GFN1-xTB (tight binding) gives trigonal TaSi5C6 (P3m1, No. 156) (remark: without LO-TO splitting) a highest zone-center phonon of 816 cm-1.
LDA gives rhombohedral vanadium molybdenum carbide (VMoC2) (R-3m, No. 166) (at a pressure of 9 GPa) a volume of 9.1 Å³/atom.
WC predicts that trigonal NbSeTe (P-3m1, No. 164) has a density of states within about 0.2 eV of the Fermi level of 0.988 states/eV per atom.
BLYP gives trigonal Ga5InP5As (P3m1, No. 156) (uniaxial strain ε = +1% along [0001]) a calculated band gap of 0.65 eV.
PBEsol gives CuPt-ordered In0.5Ga0.5Sb (R3m, No. 160) (biaxially strained by +2% in the (0001) plane, cell otherwise fixed) (remark: without LO-TO splitting) a highest zone-center phonon of 197 cm-1.
PBE predicts that trigonal MgCd2S2Se (P3m1, No. 156) has a density of 4.132 g/cm³, a mean distance to the nearest neighbour of 2.556 Å, a lattice constant a of 4.200 Å, a lattice constant c of 10.32 Å and a mean distance from the Mg site to its 4 nearest neighbours of 2.539 Å.
LDA gives an isolated sheet of hafnium platinum selenide (HfPtSe10) (keeping the HfZrSe10 lattice) a density of states within about 0.2 eV of the Fermi level of 0.650 states/eV per atom.
PBE+D3(BJ) gives hexagonal ordered W0.5Mo0.5PCl (P-6m2, No. 187) (at a pressure of 3 GPa) a calculated band gap of 0.00 eV.